First-principles data

- gas-phase dissociation HfF3(NMe2)⁺ → HfF3 + NMe2⁺ (rearranged): ωB97M-V//ωB97X-D3(BJ) (remark: not checked against measurements; a structure keeps a stray imaginary mode) dissociation energy at 0 K 1.35 eV